First-principles data

LDA predicts that CdZnSSe (P3m1) (-0.8% uniaxial strain along [0001]) has a lowest optical phonon frequency at Γ (imaginary shown as negative) of 43.22 cm^-1.